Calculated properties

Ho2Co2Ga [Immm], (011) surface; r²SCAN; surface energy: 1.43 J/m²
(102) Zn32O15Se16S surface [I-4]; r²SCAN; surface energy: 0.54 J/m²
(100) Ga3ZnZr3 surface [C2/m]; r²SCAN; surface energy: 1.81 J/m²
Sc2S3 [Fddd], (102) surface; r²SCAN; surface energy: 0.68 J/m²
(001) MoCd3Hg8Te12 surface [P1]; r2SCAN+rVV10; surface energy: 0.28 J/m²
Sb(N3)3 [P-1], (121) surface; r2SCAN+rVV10; surface energy: 0.19 J/m²
(001) Ir6Y17TlO36 surface [P1]; r²SCAN; surface energy: 1.18 J/m²
(110) TiZr2O6 surface [P42/mnm]; r²SCAN; surface energy: 0.83 J/m²
Au (gold), (110) surface plane; r²SCAN; surface energy: 1.00 J/m² [observed: Au (Fm-3m): mean surface energy = 1.35 J/m² (solid-vapor interface)]
(100) Sn2AgSe3 surface [C2/m]; r2SCAN+rVV10; surface energy: 0.46 J/m²
(10-12) BaLiP surface [P63/mmc]; r²SCAN; surface energy: 0.64 J/m²
(10-10) CuScSi surface [P-62m]; r²SCAN; surface energy: 1.90 J/m²
Ti4MoC5 [P63/mmc], (10-11) surface; r²SCAN; surface energy: 2.92 J/m²
(110) GaNi2Tb6 surface [Immm], spin-unpolarized; r²SCAN; surface energy: 1.11 J/m²
(123) GaNi6Fe5 surface [Immm]; r²SCAN; surface energy: 2.08 J/m²
(001) ZnIr3La6 surface [P21/m]; r²SCAN; surface energy: 0.63 J/m²
(103) MoTa2 surface [I4/mmm]; r²SCAN; surface energy: 2.77 J/m²
(010) Zr3Sc2N4 surface [C2/m]; r²SCAN; surface energy: 1.51 J/m²
(10-11) Sn3Pt2 surface [P63/mmc]; r2SCAN+rVV10; surface energy: 1.16 J/m²
(210) SrBa2SeO6 surface [Fm-3m]; r²SCAN; surface energy: 1.01 J/m²
(013) Zn4Sr3Ge4 surface [Immm]; r²SCAN; surface energy: 0.84 J/m²
NaIn [Fd-3m], (111) surface; r²SCAN; surface energy: 0.39 J/m²
(102) ZnSrAsF surface [P4/nmm]; r²SCAN; surface energy: 0.55 J/m²
(100) ZnHg2Te3 surface [Imm2]; r2SCAN+rVV10; surface energy: 0.30 J/m²